| Compound | Symmetry | System | Theory | Remark | Result |
|---|---|---|---|---|---|
| HfZrO4 (hafnium zirconium oxide) | Pc | Va_O–Sc_Hf, O position, neighbour shell 2 Hf + 1 Zr averaging 2.11 Å, spin moment 1 μB at q = 0, 0 μB at q = -1, metastable at q = -1 | HSE06 | such energies were too low in their lab check | Eem for electron capture at q = 0 (vertical, if radiative) 0.31 eV; vertical absorption energy for exciting an electron from the defect at charge -1 to the conduction band 2.07 eV |
| cubic Y2O3 | Ia-3 | F_O, spin magnetic moments of 0 and 1 μB in charge states +1 and 0, respectively | HSE06 | the host also self-traps holes; such energies were too low in their lab check | photon energy of vertical emission on hole capture at charge 0, if radiative 3.69 eV |
| β-Ga2O3 | - | vanadium replacing Ga, 4-coordinate Ga site, mean Ga–O bond length 1.84 Å, spin-only moments 0 μB (charge +2) and 1 μB (charge +1), charge +1 in a higher-lying local minimum | DD-r2SCAN | such values missed their lab check | Eem for electron capture at q = +2 (vertical, if radiative) 1.78 eV; vertical absorption energy for exciting an electron from the defect at charge +1 to the conduction band 4.55 eV |
| alpha-quartz SiO2 | P3221 | Zr_Si–Ga_Si, total spin moment of 2 μB in the +1 charge state and 1 μB in the 0 charge state, with a metastable structure in the 0 charge state | HISS | it has rearranged away from the named sites; the same atoms are lower as another defect; such values missed their lab check | Eem for electron capture at q = +1 (vertical, if radiative) 5.16 eV; E_abs for hole photoemission to the valence band from q = +1 (vertical) 3.82 eV |
| GaAs (gallium arsenide) | - | Rh_Ga, spin magnetic moments of 1 and 2 μB in charge states +1 and 0, respectively | DD-r2SCAN | the spin is unsure; such values missed their lab check | Eem for electron capture at q = +1 (vertical, if radiative) 0.81 eV; vertical absorption energy for exciting an electron from the defect at charge 0 to the conduction band 1.06 eV; photon energy of vertical emission on hole capture at charge 0, if radiative 0.29 eV; E_abs for hole photoemission to the valence band from q = +1 (vertical) 0.54 eV |
| monoclinic HfO2 | P21/c | Si_Hf–Nb_Hf, total spin moment of 1 μB in the 0 charge state and 2 μB in the -1 charge state, with a metastable structure in the 0 charge state | r2SCAN | the host also self-traps holes; such energies were too low in their lab check | photon energy of vertical emission on hole capture at charge -1, if radiative 2.77 eV; E_abs for hole photoemission to the valence band from q = 0 (vertical) 4.38 eV |
| 4H-SiC | P63mc | Va_C–Sc_Si, hk pair with h on the C sublattice and k on the Si sublattice, net magnetic moment 0 μB when the charge is +1 and 1 μB when it is 0 | HISS | such values missed their lab check | Eem for electron capture at q = +1 (vertical, if radiative) 1.32 eV; vertical absorption energy for exciting an electron from the defect at charge 0 to the conduction band 2.41 eV; photon energy of vertical emission on hole capture at charge 0, if radiative 1.27 eV; E_abs for hole photoemission to the valence band from q = +1 (vertical) 2.36 eV |
| α-Al2O3 | R-3c | H_i–Zn_Al, spin magnetic moments of 1 and 0 μB in charge states +1 and 0, respectively | HSE06 | such energies were too low in their lab check | Eem for electron capture at q = +1 (vertical, if radiative) 6.08 eV; E_abs for hole photoemission to the valence band from q = +1 (vertical) 2.03 eV |